Calculated properties

Compound & Symmetry & Case & Theory & Remark & Result \\
\hline
Heusler TiPd$_{2}$Al & Fm-3m, no. 225 & - & GGA-PBEsol & - & computed VBM–CBM gap 0.00 eV \\
LaY$_{4}$LuO$_{9}$ (lanthanum yttrium lutetium oxide) & Cm, no. 8 & sulfur incorporated on the oxygen sublattice (next to 2 La and 3 Y), 1 in 27 & HISS & - & computed widest DOS gap near the Fermi level E$_{F}$ 5.672 eV; computed electronic gap between occupied and empty levels 5.672 eV \\
BaCaAu2 & P4/mmm & (110) surface, 5.3 Å film & r²SCAN & - & density of states within about 0.2 eV of the Fermi energy 0.703 states/eV per atom \\
La$_{6}$BiAs$_{3}$Te$_{2}$ & P-1, no. 2 & neutral tellurium on the arsenic site (site 2 of 2), 36-atom cell & r2SCAN+SOC & - & density of states within about 0.4 eV of the Fermi energy 0.402 states/eV per atom \\
Zr$_{3}$S$_{4}$Se$_{2}$ & P-3m1, no. 164 & phosphorus incorporated on the selenium sublattice, 1 in 14 & rVV10 & - & substitutional energy 1.95 eV \\
Zr3Sb4 & I4/mmm & - & HSE & - & density of states within about 0.4 eV of the Fermi energy 0.395 states/eV per atom \\
In$_{3}$Ga$_{2}$Al$_{3}$P$_{8}$ (indium gallium aluminum phosphide) & Pm, no. 6 & neutral phosphorus on the gallium site (site 1 of 2), 32-atom cell, from the pure elements & HSE & doubtful: it includes the strain energy of another functional's geometry & formation energy 3.01 eV \\
LiYF$_{4}$ (lithium yttrium fluoride) & I4$_{1}$/a, no. 88 & (001) face, 5.3 Å film & vdW-DF-cx & - & E$_{vac}$ − E$_{CBM}$ 1.50 eV \\
Co$_{2}$Ni$_{2}$GeSi$_{3}$(110) & Fmm2, no. 42 & 8.8 Å film & GGA-PBEsol & - & computed VBM–CBM gap 0.00 eV \\
Ti$_{3}$Fe$_{2}$Al intermetallic & P4/mmm, no. 123 & (101) face, 8.3 Å film & r²SCAN & - & E$_{vac}$ − E$_{F}$ 3.75 eV \\
MgCd$_{2}$HgTe$_{4}$ (magnesium cadmium mercury telluride) & P3m1, no. 156 & (11-20) face, 9.2 Å film & HSE & - & IP 5.89 eV \\
Pd$_{4}$Cu$_{3}$Ga$_{2}$ intermetallic & - & (10-10) surface slab, about 7 Å thick (on the ordered crystal's own axes), with Ag for the outermost Cu & HISS & - & computed VBM–CBM gap 0.00 eV \\